{"formula": "Rb2CrU2S6", "sg": "C2/m", "xc": "HSE06", "computed Eg^dir [eV]": 1.53}
{"formula": "CaMg30FeO32", "sg": "P4/mmm, tetragonal", "xc": "r2SCAN+U", "density-of-states mass of conduction electrons [m0]": 1.3, "electron effective density of states (Nc) at 300 K [cm⁻³]": 3.8e+19, "gap to the next-higher conduction band in the same spin channel [eV]": 0.00, "energy of the opposite-spin conduction band minimum above the CBM [eV]": 0.00, "valence-band density-of-states effective mass [m0]": 13, "VB effective density of states at 300 K [cm⁻³]": 1.2e+21}
{"formula": "C11H9BrN2O2", "sg": "P-1, triclinic", "xc": "r2SCAN+rVV10", "principal EFG component Vzz at the Br site [×10²¹ V/m²]": 72.2, "η of the EFG at Br": 0.06, "Br quadrupolar coupling constant CQ (absolute value) [MHz]": 539, "highest ν_NQR(Br) [MHz]": 270}
{"formula": "Ca6Mg2P", "sg": "Fm-3m, cubic", "xc": "r2SCAN", "volume-specific absorption cross-section σ_abs/V of a small sphere in H₂O (400–700 nm) [μm²/μm³]": 44, "volume-specific absorption cross-section σ_abs/V of a small sphere in H₂O (700–1350 nm) [μm²/μm³]": 10}
{"formula": "Cu3NbTe2Se2", "sg": "Cmm2, orthorhombic", "xc": "r2SCAN+rVV10", "a-axis electron effective mass [m0]": 0.75, "electron effective mass along [010] [m0]": 1.1, "effective mass of electrons along the crystallographic c axis [m0]": 1.5}
{"formula": "U3O8", "sg": "Cmcm", "xc": "r2SCAN+U", "average net Bader charge per U atom [e]": 2.98, "average net Bader charge per O atom [e]": -1.12}
{"formula": "C18H12N2O", "sg": "Pc, monoclinic", "xc": "r2SCAN+rVV10", "E_hull [meV per atom]": 199, "cohesive energy [eV atom⁻¹]": 5.46, "crystallographic density Dx [g cm⁻³]": 1.46}
{"formula": "Ca2IrSi2", "sg": "C2/m, monoclinic", "xc": "r2SCAN", "volume-specific absorption cross-section σ_abs/V of a small sphere in H₂O (400–700 nm) [μm²/μm³]": 16, "volume-specific absorption cross-section σ_abs/V of a small sphere in H₂O (700–1350 nm) [μm²/μm³]": 6.9}
{"formula": "K6PbF8", "sg": "R-3, rhombohedral", "xc": "r2SCAN", "energy separation between the two highest valence bands [eV]": 0.95}
{"formula": "Pd17Se15", "sg": "Pm-3m", "xc": "r2SCAN", "volume-specific absorption cross-section σ_abs/V of a small sphere in H₂O (400–700 nm) [μm²/μm³]": 17, "volume-specific absorption cross-section σ_abs/V of a small sphere in H₂O (700–1350 nm) [μm²/μm³]": 6.9}
{"formula": "ordered Na0.5Li0.5YCl4", "sg": "Cmmm, orthorhombic", "xc": "r2SCAN+rVV10", "mh* (∥ a) [m0]": 1.9, "b-axis hole effective mass [m0]": 2.5, "c-axis hole effective mass [m0]": 2.6}
{"formula": "Ag2CdSiSe2S2", "sg": "Fmm2, orthorhombic", "xc": "r2SCAN", "principal EFG component Vzz at the Ag site [×10²¹ V/m²]": 4.77, "η of the EFG at Ag": 0.80, "principal EFG component Vzz at the Cd site [×10²¹ V/m²]": 8.70, "η of the EFG at Cd": 0.23, "principal EFG component Vzz at the Si site [×10²¹ V/m²]": 0.51, "η of the EFG at Si": 0.71}
{"formula": "Hf2FeSi2", "sg": "P4/mbm, tetragonal", "xc": "r2SCAN", "hafnium 5d occupation number per atom": 3.3, "band center ε_5d − EF of occupied Hf states [eV]": -2.66, "iron 3d occupation number per atom": 6.8, "band center ε_3d − EF of occupied Fe states [eV]": -2.28, "silicon 3p occupation number per atom": 3.0, "band center ε_3p − EF of occupied Si states [eV]": -3.78}
{"formula": "DyZn2", "sg": "Imma, orthorhombic", "xc": "r2SCAN", "lightness (L*)": 78, "redness (a*)": 1, "b* value": 11, "metric chroma C*ab": 11}
{"formula": "Y2S3", "sg": "Ia-3, cubic", "xc": "r2SCAN+rVV10 shifted to the HSE06 gap", "lowest photon energy with direct absorption coefficient α_dir ≥ 10 μm⁻¹ [eV]": 4.06, "α_dir(589 nm) [per μm]": 0.00, "photovoltaic efficiency limit of a 0.5 μm film from direct optical transitions [%]": 0.4}
{"formula": "CsAsOF4", "sg": "P21/c", "xc": "r2SCAN", "rigidity modulus [GPa]": 8.7, "Young's modulus E [GPa]": 22.6, "Poisson's ratio (μ)": 0.30, "crystallographic density Dx [g cm⁻³]": 4.21, "bulk modulus (K) [GPa]": 18.1, "universal anisotropy index A^U": 1.3}